{"compound": "TaInS2Se2", "system": "2D form", "method": "DFT (PBE)", "calculated E_gap [eV]": 0.43}
{"compound": "ordered W0.5Mo0.5Te2", "space_group": "P-6m2", "system": "+3% biaxial strain in the (0001) plane, other dimensions held", "method": "HSE06@PBE", "calculated E_gap [eV]": 0.94}
{"compound": "ordered Hf0.25Zr0.75O2", "space_group": "Pm", "system": "+2.4% biaxial strain in the (001) plane", "method": "HSE06@PBE", "calculated E_gap [eV]": 6.22}
{"compound": "AlYN2", "space_group": "R-3m", "method": "DFT-LDA", "calculated E_gap [eV]": 0.25}